Computed values

* adsorbate-free wurtzite-type ZnO(10-10), Cl atom (bonded to 2 Zn of the surface) of the adsorbed product of the step MoO2Cl* → MoO2* + Cl* (earlier: MoO2Cl2 dissociates at its bond to Cl), coverage 0.75 × 10¹⁴ cm⁻²: r2SCAN+rVV10 (remark: the product may have lower forms) minimum adsorbate–substrate bond length d(Cl–Zn) 2.33 angstrom, maximum bond length r_max(Cl–Zn_surf) 2.34 angstrom, height relative to the topmost heavy atom of the surface before adsorption 1.9 angstrom
* bare a-InGaZnO4, Cl atom (bonded to 2 Zn of the surface) of reacted SiMe3Cl (split into C3H9Si (on O) and Cl (on Zn)), coverage 0.86 × 10¹⁴ cm⁻²: r2SCAN+rVV10 (remark: one small patch, and a learned potential made the glass; other products may be lower) minimum adsorbate–substrate bond length d(Cl–Zn) 2.29 angstrom, maximum bond length r_max(Cl–Zn_surf) 2.44 angstrom, height relative to the topmost heavy atom of the surface before adsorption 0.4 angstrom